Task: estimate the r2SCAN result for Nb-site Cd in D022 Al$_3$Nb (with 20% cadmium).
Answer: near-Fermi-level density of states (DOS, window half-width ≈ 0.4 eV) 0.316 states/eV per atom

Task: estimate the PBEsol result for a neutral vacancy on the Fe sublattice (site 2 of 3) in Fe$_9$HfSc$_2$ [R-3m] (calculated in a cell of 36 atoms).
Answer: near-Fermi-level density of states (DOS, window half-width ≈ 0.4 eV) 1.038 states/eV per atom, spin polarization P close to the Fermi level -3.73 %, net spin magnetisation per cell 34.95 μ_B and maximum spin magnetic moment on a single atom 1.765 μ_B

Task: estimate the GAM result for the neutral Se self-interstitial in AlCu$_2$Se$_4$Zn [I-42m] (calculated in a cell of 32 atoms).
Answer: near-Fermi-level density of states (DOS, window half-width ≈ 0.4 eV) 0.476 states/eV per atom

Q: What does optB88-vdW give for Al$_3$Mo$_5$ [I4/mcm]?
A: The near-Fermi-level density of states (DOS, window half-width ≈ 0.4 eV) is 0.623 states/eV per atom.

Task: estimate the HSE06 result for Co$_2$Mo$_2$Ru$_3$ [P3m1].
Answer: near-Fermi-level density of states (DOS, window half-width ≈ 0.4 eV) 0.606 states/eV per atom, spin polarization P close to the Fermi level -7.52 % and maximum spin magnetic moment on a single atom 2.255 μ_B

Task: estimate the TPSS result for CaS$_2$Sc [R-3m].
Answer: near-Fermi-level density of states (DOS, window half-width ≈ 0.4 eV) 0.412 states/eV per atom

Task: estimate the rMS-RPBEl result for neutral antisite Rh on the Hf sublattice in Al$_3$Hf$_3$Rh$_2$ [P-62m] (calculated in a cell of 24 atoms).
Answer: near-Fermi-level density of states (DOS, window half-width ≈ 0.4 eV) 0.527 states/eV per atom

Task: estimate the OFR2 result for Ag substituting for Ta in Ta2GaC MAX phase [P63/mmc] (1 in 16).
Answer: near-Fermi-level density of states (DOS, window half-width ≈ 0.4 eV) 0.353 states/eV per atom

Task: estimate the MS-PBEl result for SrRhAl4Si2 [P4/mmm].
Answer: near-Fermi-level density of states (DOS, window half-width ≈ 0.4 eV) 0.220 states/eV per atom

Task: estimate the HISS result for a neutral Zn vacancy in La2PdZn [P21/m] (32-atom cell).
Answer: near-Fermi-level density of states (DOS, window half-width ≈ 0.4 eV) 0.750 states/eV per atom

Task: estimate the PBEsol result for Ca$_2$GeZn$_3$ [Pmc2$_1$].
Answer: near-Fermi-level density of states (DOS, window half-width ≈ 0.4 eV) 0.378 states/eV per atom, VRH shear modulus G 36.83 GPa, E$_{VRH}$ 90.76 GPa, Voigt-Reuss-Hill Poisson ratio ν$_{VRH}$ 0.232, longitudinal sound velocity v$_l$ (polycrystalline) 4.665 km s⁻¹ and polycrystalline transverse sound velocity 2.755 km s⁻¹

Task: estimate the HSE06 result for Ti-site Cr in GePdTi [P31m] (1 in every 9 substituted) (remark: doubtful: the cells may be in different spin or electronic states, so their differences needn't come from the stated change).
Answer: near-Fermi-level density of states (DOS, window half-width ≈ 0.4 eV) 0.366 states/eV per atom, spin polarization P close to the Fermi level 7.82 % and net spin magnetisation per cell 2.06 μ_B

Q: What does HSE06 give for a neutral vacancy on the Pt sublattice (site 5 of 5) in BiMg$_3$Pt$_{12}$ [P4/mmm] (calculated in a cell of 32 atoms)?
A: The near-Fermi-level density of states (DOS, window half-width ≈ 0.4 eV) is 0.531 states/eV per atom.

Task: estimate the HSE12s result for neutral antisite Bi on the Sr sublattice (site 2 of 4) in Bi$_4$O$_3$Sr$_{10}$ [I4/mmm] (calculated in a cell of 34 atoms) (remark: doubtful).
Answer: near-Fermi-level density of states (DOS, window half-width ≈ 0.4 eV) 0.243 states/eV per atom

Task: estimate the LDA result for In substituting for Mg in MgLaCuGa [F-43m] (1 in 8).
Answer: near-Fermi-level density of states (DOS, window half-width ≈ 0.4 eV) 0.421 states/eV per atom

Task: estimate the r2SCAN result for Mo-site Mn (next to 4 Mo and 4 Nb) in Mo$_3$Nb$_2$Ta [Cmmm] (1 in every 12 substituted).
Answer: near-Fermi-level density of states (DOS, window half-width ≈ 0.4 eV) 0.716 states/eV per atom

Task: estimate the r2SCAN result for Te-site P (site 1 of 2) in Pd$_{13}$Te$_3$ [Fd-3m] (1 in every 6 substituted).
Answer: near-Fermi-level density of states (DOS, window half-width ≈ 0.4 eV) 0.559 states/eV per atom

Task: estimate the r²SCAN+SOC result for a neutral Ta vacancy (site 1 of 3) in Ta5NbW6 [Immm] (24-atom cell).
Answer: near-Fermi-level density of states (DOS, window half-width ≈ 0.4 eV) 0.820 states/eV per atom

Task: estimate the PBEsol result for CaIrRhSn$_2$ [P4/nmm].
Answer: near-Fermi-level density of states (DOS, window half-width ≈ 0.4 eV) 0.514 states/eV per atom

Task: estimate the r2SCAN result for Mo substituting for Ti in TiV5Pd2 [P-4m2] (1 in 4).
Answer: near-Fermi-level density of states (DOS, window half-width ≈ 0.4 eV) 1.191 states/eV per atom

Task: estimate the HSE06 result for ordered Hf$_{0.5}$Ti$_{0.5}$Nb$_3$ [Cmmm].
Answer: near-Fermi-level density of states (DOS, window half-width ≈ 0.4 eV) 1.256 states/eV per atom

Task: estimate the r2SCAN result for BaC$_2$Fe$_2$ [I4/mmm].
Answer: near-Fermi-level density of states (DOS, window half-width ≈ 0.4 eV) 0.684 states/eV per atom

Task: estimate the SG4 result for the neutral Nb self-interstitial in Nb$_2$S$_8$SnZr [P2/m] (calculated in a cell of 24 atoms).
Answer: near-Fermi-level density of states (DOS, window half-width ≈ 0.4 eV) 0.483 states/eV per atom

Task: estimate the r2SCAN result for Ba$_2$Mg$_6$Sn$_3$ [P31m].
Answer: near-Fermi-level density of states (DOS, window half-width ≈ 0.4 eV) 0.337 states/eV per atom